Simulation summary

PtAlIn (P4/nmm) by DFT-r2SCAN → unit-cell edge length a 4.316 angstrom, lattice parameter c 6.261 angstrom, density 9.594 g cm⁻³, mean nearest-neighbor separation 2.629 angstrom
Ga7As6Sb (R3m) by DFT-r2SCAN → unit-cell edge length a 4.056 angstrom, lattice parameter c 69.56 angstrom, density 5.324 g cm⁻³, mean nearest-neighbor separation 2.463 angstrom, d_min(As–first shell) 2.442 angstrom, first-shell As bond distance (max.) 2.476 angstrom